Computed values

## Na2Ni2NpTe4 [C2/m]
r2SCAN+rVV10 results
saturation magnetization: 0.072 T
spin polarization of the density of states at the Fermi level: 74 %

## CaAg2ZnGa [No. 44]
r2SCAN results
Ag–Zn nearest-neighbor distance: 2.54 Å
Zn–Ga nearest-neighbor distance: 2.60 Å
Ca–Ag nearest-neighbor distance: 3.23 Å

## C8H5ClN2O6 [No. 2]
r2SCAN+rVV10 shifted to the HSE06 gap results
refractive index in the long-wavelength limit: 1.79
high-frequency dielectric constant ε∞: 3.22
index of refraction n for 589 nm light: 1.85
static electronic birefringence: 0.334
birefringence at 589 nm: 0.381
V-number: 19

## MgNi4Zn5 [P4/mmm]
r2SCAN results
plasma energy: 5.00 eV
r.m.s. Fermi speed: 5.39 ×10⁵ m/s
electrical resistivity times electron MFP: 11.2 ×10⁻¹⁶ Ω m²
minimum plasma frequency: 4.14 eV
ωp,max: 5.38 eV
electrical resistivity times electron mean free path (ρ·λ) for transport along the best axis: 9.19 ×10⁻¹⁶ Ω m²

## Sr2PtAgSn2 [No. 26]
r2SCAN results
formation energy: -0.72 eV/atom

## EuSiF6 [R-3m]
r2SCAN results
principal component of the electric field gradient at the europium site: 1.37 ×10²¹ V/m²
EFG asymmetry parameter η at the Eu site: 0.00
magnitude of e²qQ/h at the Eu site: 30.0 MHz
highest NQR transition frequency for Eu: 9.00 MHz
principal component of the electric field gradient at the silicon site: -0.26 ×10²¹ V/m²
EFG asymmetry parameter η at the Si site: 0.00

## La2Pd3PtP4 [No. 115]
r2SCAN results
reflectivity at 450 nm: 42 %
reflectivity at 550 nm: 43 %
reflectivity at 633 nm: 43 %
reflectivity at 650 nm: 43 %

## Na2SrVO(PO4)2 [Pnma]
r2SCAN+U results
calculated band-gap energy: 2.35 eV

## K4BiF [Cmcm]
HSE06 results
calculated band-gap energy: 0.74 eV

## BaSrS2 [R3m]
r2SCAN+rVV10 results
energy spacing of the two uppermost valence bands: 0.23 eV

## Sr2NiP2 [No. 12]
r2SCAN results
incompressibility: 65 GPa

## YTaN2 [No. 166]
r2SCAN results
Y 4d partial density of states at the Fermi level per eV per Y atom: 0.23
Ta 5d partial density of states at the Fermi level per eV per Ta atom: 0.81
N 2p partial density of states at the Fermi level per eV per N atom: 0.10

## Sc3As2 [No. 62]
r2SCAN results
worst-axis resistivity scaling figure of merit ρ0 × λ: 50.3 ×10⁻¹⁶ Ω m²
current spin polarisation P: 38 %

## Ti3CuAl2C [No. 227]
r2SCAN results
400–700 nm absorption cross section per volume of a sphere in water in the small-particle limit: 14 μm²/μm³
700–1350 nm absorption cross section per volume of a sphere in water in the small-particle limit: 4.4 μm²/μm³

## PdSe2Br6 [No. 2]
r2SCAN+rVV10 results
principal component of the electric field gradient at the selenium site: -57.2 ×10²¹ V/m²
EFG asymmetry parameter η at the Se site: 0.26

## Ba4LaIr3O12 [No. 12]
r2SCAN results
hydrostatic pressure coefficient of the energy gap: -12.8 meV/GPa
calculated derivative of the band gap with respect to ln V: 1.41 eV
calculated volume deformation potential of the minimum direct band gap: 1.19 eV
logarithmic volume derivative of the magnetic moment: 1.25
bulk modulus B: 110 GPa